derived from Eliashberg theory (on r²SCAN's linear response, with PBEsol's spin-orbit correction) run on WMo2Re (Fm-3m, cubic), spin-orbit: if heavy finished: pair-breaking current density in the absence of defects = 196 MA/cm²
derived from Eliashberg theory (on r²SCAN's linear response, with PBEsol's spin-orbit correction) run on HfNb4N (P4/nmm), spin-orbit: if heavy finished: pair-breaking current density in the absence of defects = 142 MA/cm²
derived from Eliashberg theory (on r²SCAN's linear response, with PBEsol's spin-orbit correction) run on Ba3Au4Ga4 (Immm, orthorhombic) finished: pair-breaking current density in the absence of defects = 11 MA/cm²